Calculated properties

The reaction SiMe3(NMe2) → SiMe3* + NMe2* (SiMe3(NMe2) = (dimethylamino)trimethylsilane) on amorphous InGaZnO4 with 6.9 OH per 100 Å² of surface (lateral cell area: 1.16 nm²) was studied in rev-vdW-DF2//r²SCAN+rVV10 (remark: not checked against measurements; one patch of a glass that a learned potential made; the slab has a lower form), where its ΔE, separated reactants → adsorbed products equals -1.35 eV.
An O atom (bonded to 2 Ga and 1 Zn at 1.87 to 1.93 Å) in amorphous gallium zinc oxide with an atomic Ga:Zn ratio of 2:1 (undefected host, quenched structure no. 1) was studied in DFT-r2SCAN (remark: such values missed their lab check; a learned potential made the glass), where its oxygen-17 quadrupolar coupling C_Q equals 5.17 MHz and its EFG asymmetry parameter η equals 0.40.
Within HSE06 + transition-state theory with r²SCAN prefactors, V_O in amorphous Ga-Zn-O (Ga:Zn = 1:1 at. ratio) (independent structural model 1 with 162 atoms) (remark: a learned potential made the glass; not checked against measurements) is found to have a trap-limited defect diffusivity at 100 °C as log10(D in cm²/s), EF at the CBM, trapping in charge state 0 of -27.7, a trap-limited defect diffusivity at 200 °C as log10(D in cm²/s), EF at the CBM, trapping in charge state 0 of -21.9, a trap-limited defect diffusivity at 300 °C as log10(D in cm²/s), EF at the CBM, trapping in charge state 0 of -18.0 and a trap-limited defect diffusivity at 400 °C as log10(D in cm²/s), EF at the CBM, trapping in charge state 0 of -15.3.
Within optB88-vdW//rev-vdW-DF2, CCHC(C)CHCHCC* on Ru(0001) (remark: the same calculation in rev-vdW-DF2 missed its lab check) is found to have a formation energy w.r.t. CH4(g) + H2(g) of 8.53 eV.